{"compound": "bare TiN(100)", "system": "reaction Co(CO)3(NO) → Co(CO)3* + NO* at a full inhibitor layer of aniline (bound by aniline → C6H6N* + ½ H2; 4.5 per nm²), 1.78 nm² cell, gas at 10 Pa", "method": "transition-state theory on r²SCAN+rVV10", "remark": "not checked against measurements; a higher saddle may lie on the way; no saddle was found; the product can fall back, so it assumes a further step that takes 1 s; the products lie above the transition state; with estimated vibrations", "lg(r_net / s⁻¹) per site, competing pathways excluded, T = 150 °C": -33.0, "lg(r_net / s⁻¹) per site, competing pathways excluded, T = 250 °C": -29.6, "lg(r_net / s⁻¹) per site, competing pathways excluded, T = 350 °C": -27.3}
{"compound": "amorphous HfO2 surface with an OH density of 6.7 nm⁻²", "system": "reaction O-[C8H11O2Si]* + HfCp(NMe2)3 → O-Hf(C5H5)(NMe2)2* + [C8H11O2Si]NMe2* (HfCp(NMe2)3 = (cyclopentadienyl)tris(dimethylamido)hafnium) at a full inhibitor layer of trimethoxy(phenyl)silane (bound by SiPh(OMe)3 + H* → SiC8H11O2* + CH4O; 2.5 per nm²), less one molecule per cell,, cell footprint 1.19 nm²", "method": "HSE06-D3(BJ)//r²SCAN+rVV10", "remark": "not checked against measurements; an unconfirmed saddle; one patch of a glass that a learned potential made; other bonds change too; the reference layer relaxed to a lower form", "energy of the transition state with respect to the separated reactants [eV]": 1.22, "activation barrier relative to the adsorbed state [eV]": 2.37}
{"compound": "clean Cu(111) surface versus an a-SiO2 surface with 4.1 OH groups per nm²", "system": "initial uptake of (tert-butylimido)tris(dimethylamido)tantalum with no inhibitor, partial pressure of the precursor: 10 Pa", "method": "transition-state theory on optB88-vdW//r²SCAN+rVV10 (no better than guessing on published processes)", "remark": "r2SCAN+rVV10 missed its lab check on sticking probabilities; first steps on ideal surfaces, not a film's selectivity; one patch of a glass that a learned potential made; the limits are for a further step that takes 1 s or no time; the slab has a lower form; this approach missed its lab check on selectivity; uptake on Cu(111) may be too high", "lower limit of log_10[R_uptake(Cu(111))/R_uptake(SiO2)] at 250 °C": -2.2, "lower limit of log_10[R_uptake(Cu(111))/R_uptake(SiO2)] at 350 °C": -3.2, "maximum log10 ratio of uptake rates, Cu(111) over SiO2, at 250 °C (upper bound)": -0.7, "maximum log10 ratio of uptake rates, Cu(111) over SiO2, at 350 °C (upper bound)": -2.0}
{"compound": "pristine Ru(0001)", "system": "reaction C3H7O* + H2 → iPrOH + H* at a full inhibitor layer of isopropanol (bound by iPrOH → C3H7O* + ½ H2; 3.8 per nm²), 10 Pa gas pressure, 1.57 nm² cell", "method": "transition-state theory on rev-vdW-DF2//r²SCAN+rVV10", "remark": "r2SCAN+rVV10 missed its lab check on layers' densities and losses", "Arrhenius activation energy of the gaseous product's desorption step, 250 °C [eV]": 0.47, "log10 of the desorption rate constant of the gaseous product in s⁻¹ at 250 °C": 12.4}
{"compound": "amorphous MoO3, OH coverage 4.1 nm⁻² (native MoOx model)", "system": "reaction O-H* + Ru(PhEt)(Et-chd) → O-Ru(Et-chd)(PhEt·H)* (Ru(PhEt)(Et-chd) = (1-ethyl-1,4-cyclohexadiene)(ethylbenzene)ruthenium), 10 Pa gas pressure, 1.46 nm² cell", "method": "transition-state theory on optB88-vdW//r²SCAN+rVV10", "remark": "r2SCAN+rVV10 missed its lab check on sticking probabilities; a higher saddle may lie on the way; a lower path may exist; one patch of a glass that a learned potential made; the product can fall back, so it assumes a further step that takes 1 s; with estimated vibrations", "lg(r_net / s⁻¹) per site, competing pathways excluded, T = 150 °C": -11.6, "lg(r_net / s⁻¹) per site, competing pathways excluded, T = 250 °C": -9.5, "lg(r_net / s⁻¹) per site, competing pathways excluded, T = 350 °C": -8.0, "lg(r_net / s⁻¹) per site, competing pathways excluded, T = 450 °C": -7.1}
{"compound": "amorphous SiO2 with 4.1 F per nm²", "system": "reaction MoOCl4 → MoOCl3* + Cl* (opening one of the surface's Si-O bonds), 1.45 nm² cell, gas at 10 Pa", "method": "transition-state theory on HSE06-D3(BJ)//r²SCAN+rVV10", "remark": "r2SCAN+rVV10 missed its lab check on sticking probabilities; a higher saddle may lie on the way; one patch of a glass that a learned potential made; the product can fall back, so it assumes a further step that takes 1 s; the product may have a lower form; the slab has a lower form; with estimated vibrations", "lg(r_net / s⁻¹) per site, competing pathways excluded, T = 150 °C": -7.8, "lg(r_net / s⁻¹) per site, competing pathways excluded, T = 250 °C": -8.1, "lg(r_net / s⁻¹) per site, competing pathways excluded, T = 350 °C": -9.1, "lg(r_net / s⁻¹) per site, competing pathways excluded, T = 450 °C": -9.7}
{"compound": "amorphous Al2O3 surface with an OH density of 7.2 nm⁻²", "system": "MoO2Cl2 adsorbed on a full inhibitor layer of trimethoxy(phenyl)silane (bound by SiPh(OMe)3 + H* → SiC8H11O2* + CH4O; 1.8 per nm²), 10 Pa gas pressure, 1.11 nm² cell", "method": "transition-state theory on rev-vdW-DF2//r²SCAN+rVV10", "remark": "not checked against measurements; one patch of a glass that a learned potential made; the slab has a lower form; with estimated vibrations", "base-10 logarithm of the equilibrium fractional coverage of the intact adsorbate at 400 °C, without reactions": -10.7}
{"compound": "bare W(110)", "system": "ZrCl4 adsorbed on a full inhibitor layer of aniline (bound by aniline → C6H6N* + ½ H2; 2.7 per nm²), 1.48 nm² cell", "method": "rev-vdW-DF2//r²SCAN+rVV10", "remark": "not checked against measurements", "non-dissociative adsorption energy (negative if bound) [eV]": -0.63}
{"compound": "clean c-TaN(100), distorted", "system": "reaction MoO2(acac)2 → C10H13MoO6* + H* (by C-H scission, on the surface's metal atoms; MoO2(acac)2 = bis(acetylacetonato)dioxomolybdenum), cell footprint 1.54 nm²", "method": "optB88-vdW//r²SCAN+rVV10", "remark": "r2SCAN+rVV10 missed its lab check on barriers; crowded by its periodic images; its electronic state is in doubt; other bonds change too; the ideal slab's distortion is peculiar to this cell", "highest barrier measured from an on-path minimum [eV]": 0.65}
{"compound": "bare Mo(110) versus α-cristobalite SiO2(101) with 4.9 OCH3 per nm²", "system": "initial uptake of MoCl5 with no inhibitor, partial pressure of the precursor: 10 Pa", "method": "transition-state theory on rev-vdW-DF2//r²SCAN+rVV10 (no better than guessing on published processes)", "remark": "this method missed its lab check on sticking probabilities; first steps on ideal surfaces, not a film's selectivity; the limits are for a further step that takes 1 s or no time; this approach missed its lab check on selectivity; uptake on Mo(110) may be too high; uptake on methoxylated cristobalite may be too low", "lower limit of log10 of the uptake rate on Mo(110) over that on methoxylated cristobalite (250 °C)": 12.7, "lower limit of log10 of the uptake rate on Mo(110) over that on methoxylated cristobalite (400 °C)": 11.2, "lower limit of log10 of the uptake rate on Mo(110) over that on methoxylated cristobalite (550 °C)": 10.2, "upper limit of log10 of the uptake rate on Mo(110) over that on methoxylated cristobalite (250 °C)": 31.8, "upper limit of log10 of the uptake rate on Mo(110) over that on methoxylated cristobalite (400 °C)": 29.0, "upper limit of log10 of the uptake rate on Mo(110) over that on methoxylated cristobalite (550 °C)": 27.2}
{"compound": "β-Si3N4(0001) with 6.0 Si-H/nm² and 6.0 NH/nm²", "system": "reaction N-H* + RuCp2 → N-Ru(C5H5)* + CpH (RuCp2 = bis(cyclopentadienyl)ruthenium), cell footprint 1.50 nm²", "method": "HSE06-D3(BJ)//r²SCAN+rVV10", "remark": "not checked against measurements; other bonds change too; the gaseous product is hardly bound there", "reaction energy before product desorption, relative to the separated reactants [eV]": 2.43}
{"compound": "pristine Co(0001)", "system": "reaction CoCp(CO)2 → Co(C5H5)(CO)* + CO* (CoCp(CO)2 = dicarbonyl(cyclopentadienyl)cobalt) at a full inhibitor layer of (dimethylamino)trimethylsilane (bound by SiMe3(NMe2) → SiC5H14N* + ½ H2; 2.0 per nm²), less one molecule per cell,, cell footprint 1.47 nm²", "method": "r²SCAN+rVV10", "remark": "not checked against measurements", "energy of the transition state with respect to the separated reactants [eV]": -2.72, "activation barrier relative to the adsorbed state [eV]": 0.08, "TS energy on the inhibited surface relative to that on the uninhibited surface, each at its best site [eV]": -0.20, "reaction energy before product desorption, relative to the separated reactants [eV]": -3.05}
{"compound": "Si0.5Ge0.5(100)-(2×1) with the dangling bond of each dimer atom saturated by one H", "system": "reaction Si-H* + MoCl5 → Si-Cl* + MoHCl4, 10 Pa gas pressure, 1.22 nm² cell", "method": "transition-state theory on optB88-vdW//r²SCAN+rVV10", "remark": "r2SCAN+rVV10 missed its lab check on sticking probabilities; one random arrangement of the alloy; the saddle may be that of another motion; with estimated vibrations", "log10 k_fwd (k_fwd in s⁻¹, adsorbed reactant) at 250 °C": 6.2}
{"compound": "bare Cu(111)", "system": "(cyclopentadienyl)tris(dimethylamido)hafnium adsorbed on a full inhibitor layer of (dimethylamino)dimethyl(octyl)silane (bound by SiMe2(nOct)(NMe2) → SiC12H28N* + ½ H2; 1.3 per nm²), 1.48 nm² cell", "method": "transition-state theory on r²SCAN+rVV10", "remark": "not checked against measurements; with estimated vibrations", "Arrhenius activation energy for molecular desorption (250 °C) [eV]": 0.65, "log10 of the prefactor of molecular desorption in s⁻¹ at 250 °C": 19.1, "log10 of the molecular desorption rate constant in s⁻¹ at 150 °C": 11.3, "log10 of the molecular desorption rate constant in s⁻¹ at 250 °C": 12.8}
{"compound": "amorphous-like RuO2 layer on Ru(0001) with 3.8 surface OH per nm² (modelling Ru's native oxide)", "system": "bis(ethylcyclopentadienyl)ruthenium adsorbed on a full inhibitor layer of butylphosphonic acid (bound by BuPO3H2 + OH* → PC4H10O3* + H2O; 3.8 per nm²), less one molecule per cell,, 10 Pa gas pressure, 1.57 nm² cell", "method": "transition-state theory on r²SCAN+rVV10", "remark": "not checked against measurements; its electronic state is in doubt; one patch of a glass that a learned potential made; the reference layer relaxed to a lower form; with estimated vibrations", "base-10 logarithm of the equilibrium fractional coverage of the intact adsorbate at 250 °C, without reactions": -6.4}
{"compound": "rutile SnO2(110) bearing 4.7 on-top (terminal) OH and 4.7 bridging OH per square nanometre", "system": "tricarbonyl(trimethylenemethane)ruthenium adsorbed on a full inhibitor layer of (dimethylamino)trimethylsilane (bound by SiMe3(NMe2) + H* → SiC3H9* + C2H7N; 2.3 per nm²), less one molecule per cell,, cell footprint 1.29 nm²", "method": "rev-vdW-DF2//r²SCAN+rVV10", "remark": "not checked against measurements; sensitive to the slab's thickness", "non-dissociative adsorption energy (negative if bound) [eV]": -0.59}
{"compound": "NH2- and H-passivated Si(100)-(2×1) with one of each on every dimer and the NH2 groups lined up on a single side of the row", "system": "reaction N-H* + RuO4 → N-RuO3(OH)*, cell footprint 1.18 nm²", "method": "rev-vdW-DF2//r²SCAN+rVV10", "remark": "r2SCAN+rVV10 missed its lab check on barriers", "energy of the transition state with respect to the separated reactants [eV]": 0.40}
{"compound": "hydroxylated wurtzite ZnO(0001), with 5.6 bridging OH per nm²", "system": "reaction [C6H6N]* + MoCl5 → Cl* + [C6H6N]MoCl4 at a full inhibitor layer of aniline (bound by aniline + OH* → C6H6N* + H2O; 4.9 per nm²), less one molecule per cell,, 1.44 nm² cell", "method": "rev-vdW-DF2//r²SCAN+rVV10", "remark": "not checked against measurements; from a constrained structure, not a true saddle; the polar slab has an unscreened field; the reference layer relaxed to a lower form", "energy of the transition state with respect to the separated reactants [eV]": 0.94}
{"compound": "OH-terminated wz-CoO(0001), 5.7 bridge-bonded OH per nm², a model for cobalt's native oxide", "system": "reaction O-H* + Hf(NO3)4 → O-Hf(NO3)3* + HNO3, cell footprint 1.40 nm²", "method": "r²SCAN+rVV10", "length of the Hf-O bond created by the reaction, measured in the product [Å]": 1.95}
{"compound": "Cu2O(100) with 5.6 bridging OH per nm² (a model of copper's native oxide)", "system": "reaction [C4H9S]* + MoCl5 → Cl* + [C4H9S]MoCl4 at a full inhibitor layer of butanethiol (bound by BuSH + OH* → C4H9S* + H2O; 5.6 per nm²), 1.43 nm² cell, gas at 10 Pa", "method": "transition-state theory on HSE06-D3(BJ)//r²SCAN+rVV10", "remark": "not checked against measurements; a higher saddle may lie on the way; a surface atom is drawn up, over an unknown barrier; from a constrained structure, not a true saddle; includes a rearrangement of the surface; its electronic state is in doubt; other bonds change too; the top may be a constrained point on the way into the layer; with estimated vibrations", "log10(k_−1/s⁻¹) for the reverse step at 400 °C": 4.2}